DFT results

tungsten interstitial embedded in the layer of an unsupported 2H-WSe2 monolayer | r²SCAN+rVV10 (remark: the same atoms are lower as another defect; not checked against measurements) | E_f(q = 0), μ_W = μ(bcc W): 5.69 eV | E^f(q = 0) at the W-rich limit: 5.69 eV | E^f(q = 0) at the Se-rich limit: 7.31 eV
Ti-for-S substitution in a freestanding 2H-phase MoS2 monolayer | r²SCAN+rVV10 (remark: not checked against measurements) | formation energy when neutral (from hcp Ti and α-S): 2.65 eV
P-for-Mo substitution in a freestanding 2H-phase MoTe2 monolayer | HSE06 (remark: a lower bound, as the guest's own compounds aren't counted; not checked against measurements) | neutral formation energy, Mo-rich, with P from black P: 3.41 eV | neutral formation energy, Te-rich, with P from black P: 2.41 eV
H-for-Se substitution in a freestanding 2H-phase MoSe2 monolayer | r²SCAN+rVV10 (remark: a lower bound, as the guest's own compounds aren't counted; not checked against measurements) | E_form of the neutral defect, Mo-rich, H reference: H2 gas: 1.38 eV | E_form of the neutral defect, Se-rich, H reference: H2 gas: 2.40 eV
Br_S in free-standing monolayer 1T-HfS2 | r²SCAN+rVV10 (remark: depends on the cell's size; a lower bound, as the guest's own compounds aren't counted; not checked against measurements) | neutral defect formation energy under Hf-rich conditions, with μ_Br referenced to solid Br: -2.12 eV | neutral defect formation energy under S-rich conditions, with μ_Br referenced to solid Br: 0.49 eV
H-adatom–W-vacancy complex in a free-standing 2H-WS2 monolayer | HSE06 (remark: a lower bound, as the guest's own compounds aren't counted; not checked against measurements) | E_form of the neutral defect, W-rich, H reference: H2 gas: 6.88 eV | E_form of the neutral defect, S-rich, H reference: H2 gas: 4.13 eV
CH substituting for N in freestanding monolayer h-BN | HSE06 (remark: not checked against measurements) | formation energy when neutral (from graphite, H2 gas and N2 gas): 2.65 eV
Pb on In's site in free-standing monolayer InSe | HSE06 (remark: a lower bound, as the guest's own compounds aren't counted; not checked against measurements) | E_form of the neutral defect, In-rich, Pb reference: fcc bulk: 1.45 eV | E_form of the neutral defect, Se-rich, Pb reference: fcc bulk: 0.16 eV
Pd on Pt's site beside a vacancy of Se in free-standing monolayer 1T-PtSe2 | rev-vdW-DF2 (remark: a lower bound, as the guest's own compounds aren't counted; not checked against measurements) | E_form of the neutral defect, Pt-rich, Pd reference: fcc bulk: 1.54 eV | E_form of the neutral defect, Se-rich, Pd reference: fcc bulk: 1.10 eV
neighbouring pair of Se vacancies, one in the top and one in the bottom Se sublayer, in free-standing monolayer 1T-HfSe2 | r²SCAN+rVV10 (remark: depends on the cell's size; not checked against measurements) | neutral-state formation energy with the Se chemical potential set to elemental solid Se: 7.30 eV | E^f(q = 0) at the Hf-rich limit: 2.90 eV | E^f(q = 0) at the Se-rich limit: 7.30 eV